DFT results

r2SCAN run on WCo3PtNi3 (P-4m2), +2% uniaxial strain along [110], other dimensions held finished: mean nearest-neighbor separation = 2.547 Å, shortest W–neighbor distance in the first coordination shell = 2.535 Å, longest center-to-vertex distance in the W coordination polyhedron = 2.633 Å
r2SCAN run on Pt3Pd3GeSi2 (P-62m), +1.2% biaxial strain in the (0001) plane finished: out-of-plane strain normal to (0001) = -1.823 %